Computed values

4H-SiC (P63mc), interstitial Si, 4H polytype, charge +1, spin 1/2, about C1 symmetry, nucleus: C with 4 Si at 1.87 to 1.90 Å, 6.64 Å from the atom with the most spin by r2SCAN on HSE06 geometries (remark: this charge is never the stable one; probably depends on the cell's size; sensitive to the k-mesh; rough, as it's sensitive to the k-mesh; in a test radical the isotropic part was over 25% off the all-electron value) -> isotropic ¹³C hyperfine coupling a 29.5 MHz, axial ¹³C hyperfine coupling b (A∥ = a + 2b) -0.36 MHz
C (Fd-3m, no. 227), H(i)-Mg(C) complex, charge 0, spin 1/2, about Cs symmetry, nucleus: C with 4 C at 1.50 to 1.55 Å, 2.33 Å from the atom with the most spin, mean of 2 alike by PBEsol on HSE06 geometries -> isotropic ¹³C hyperfine coupling a 11.9 MHz, axial ¹³C hyperfine coupling b (A∥ = a + 2b) 2.59 MHz, net spin on the atom (in its Voronoi cell) 0.019 electrons